DFT results

| compound | symmetry | functional | onset of direct absorption at 1 per μm [eV] | calculated onset above band gap [eV] | onset of direct absorption at 10 per μm [eV] | direct absorption at 589 nm [per μm] | efficiency of an ideal solar cell 0.5 μm thick by direct absorption [%] |
|---|---|---|---|---|---|---|---|
| FrLiSe | P4/nmm | r2SCAN+rVV10 shifted to the HSE06 gap | 2.96 | 0.10 | 3.75 | 0.00 | 4.8 |
| β-NaMnO2 | - | r2SCAN+U shifted to the HSE06 gap | 4.00 | 0.57 | 5.00 | 0.00 | 0.4 |
| Au1 I2 K1 | R-3m | r2SCAN+rVV10 shifted to the HSE06 gap | 4.57 | 0.52 | 5.05 | 0.00 | 0.0 |
| Ba4 O9 Pt3 | P1 | r2SCAN shifted to the HSE06 gap | 3.58 | 0.25 | 4.05 | 0.00 | 1.0 |
| Cd1 F8 Li1 W1 | I-4 | r2SCAN+U shifted to the HSE06 gap | 4.85 | 1.65 | 6.69 | 0.00 | 0.2 |
| Ag1 Ba1 Cl5 Rb2 | Cmc2_1 | r2SCAN+rVV10 shifted to the HSE06 gap | 4.62 | 0.05 | 6.63 | 0.00 | 0.0 |
| NaLiPuO3 | P21/m | r2SCAN shifted to the HSE06 gap | 2.83 | 0.20 | 2.86 | 0.00 | 6.1 |
| Cl4 H2 K1 Rb1 | I422 | r2SCAN shifted to the HSE06 gap | 6.80 | 0.03 | 7.69 | 0.00 | 0.0 |
| C12H7LaN2O7 | Cc | r2SCAN+rVV10 shifted to the HSE06 gap | 3.07 | 0.00 | 3.08 | 0.00 | 3.8 |
| F6 Na1 Nb1 | R-3 | r2SCAN shifted to the HSE06 gap | 7.74 | 0.05 | 8.17 | 0.00 | 0.0 |
| C13H16Ru | P-1 | r2SCAN+rVV10 shifted to the HSE06 gap | 4.26 | 0.07 | 4.64 | 0.00 | 0.0 |
| Ba3 Mg1 Nb1 O9 Ta1 | P3m1 | r2SCAN shifted to the HSE06 gap | 4.88 | 0.36 | 5.16 | 0.00 | 0.0 |